{"compound": "aqueous-phase oxidation of Ga(OH)₂(H₂O)-SbH₂ (a model cluster for GaSb) with Br₂ at the Ga-Sb bond", "system": "microsolvated by 3 additional H2O, c(etchant) = 1 mol/L, oxidation in multiple steps", "method": "ωB97M-V/SMD//B3LYP-D4", "remark": "this method missed its lab check; the change with temperature is unreliable; a lower path may exist; a deeper minimum may come first, from which it would be higher; rough, as its top isn't a saddle; the metal has fewer neighbors than in many solids, so may react far more easily than its film; the metal may hold too few waters; ωB97M-V's barriers on metals are below measured ones", "activation free energy at 80 °C (largest rise from the reactants or any earlier minimum) [kJ mol⁻¹]": 28.2}